We ran rev-vdW-DF2 on an ordered monolayer of C6H6O (R-OH → RO* + H*, R = phenyl, H* on a surface anion) on bare GaN(10-10) (4.06 molecules per nm², 2 per cell) (remark: this kind of calculation missed its lab check; such changes were mostly too negative) and found that its ΔΦ (vacuum level shift, no band bending) is -0.41 eV. We ran HSE06 on an O atom (bonded to 4 In at 2.08 to 2.21 Å; 2.0 Å from the defect's centre; 3.8 Å into the amorphous In2O3 from the interface) at an O vacancy (charge +2; 2.6 Å into the amorphous In2O3 from the interface) in a stack of a-HfO2 on a-In2O3 (remark: one small model of the interface; includes a wider rearrangement of the stack) and found that its ground-state IAO charge of O is -0.82 e. When SiI2OCH(CH2N(CH3)2)(CH3)* → SiIOCH(CH2N(CH3)2)(CH3)* + I* over NiSi(010), Ni/Si termination, axes b < a < c is calculated with optB88-vdW//rev-vdW-DF2 (remark: the same calculation in rev-vdW-DF2 missed its lab check; the surface itself rearranges), the forward barrier E_a,fwd, referenced to the adsorbed reactant is 0.10 eV. We ran rev-vdW-DF2 on the reaction Co(CH2CHCH2)(CO)3* → Co(CH2CHCH2)(CO)2* + CO* on Co/Si-terminated CoSi(100) precovered with 20.5 Co per nm² (1.56 nm² cell) (remark: this method missed its lab check on clean surfaces' barriers; an adsorbed state may be short-lived; it may split as it lands; the barrier may be far too high, as the top wasn't joined to the reactant; no saddle, as the path falls straight to the products) and found that its maximum energy along the proposed reaction path, relative to the adsorbed reactant is 0.39 eV. We ran HSE06-D3(BJ)//r2SCAN+rVV10 on the reaction Br* + H* → HBr(g) (recombinative desorption) at facing atoms of two dimer rows (Si-Br and Ge-H) on Si(001)-2×1, otherwise clean (2.36 nm² supercell) (remark: not checked against measurements; a state with two lone dangling bonds may have a lower, spin-polarized form) and found that its energy of reaction including desorption of the gaseous product is 2.33 eV. We ran HSE06 on a C(Al) center in 2H-aluminium nitride (spin state with total moment 1 μB for defect charge +2 and 0 μB for defect charge +1) (remark: one vibration describes it poorly; such barriers missed their lab check, and real ones can be far lower) and found that its hole capture barrier E_b (classical, CCD, initial charge state q = +1) is 0.67 eV. When C on O's site in monoclinic ZrO2 (P21/c) (on the O site with 4 Zr neighbours at a mean 2.21 Å, net spin 1 μB at charge -1 and 0 μB at charge -2) is calculated with DD-r2SCAN (remark: one charge is never the lowest (negative U); such barriers missed their lab check, and real ones can be far lower), the E_b,n (classical, CC diagram, q = -1 before capture) is 0.89 eV and the Marcus barrier for electron capture in charge state -1 is 0.85 eV. We ran DD-PBE0 on HSE06 geometries on the Zn(Ga)–Li(i) pair in beta-gallium sesquioxide (C2/m, no. 12) (charge +1, spin 1/2, on the Ga site with 4 O at a mean 1.84 Å, about C1 symmetry, nucleus: O with 2 Ga at 1.90 to 2.01 Å and 1 Zn at 1.92 Å, with the most spin) and found that its ¹⁷O hyperfine coupling (A_xx + A_yy + A_zz)/3 is -81.8 MHz, its anisotropic part b of the ¹⁷O hyperfine interaction (A∥ = a_iso + 2b) is -101 MHz, its C_Q(¹⁷O) is -8.16 MHz and its atomic spin population (Voronoi partitioning) is 0.631 electrons.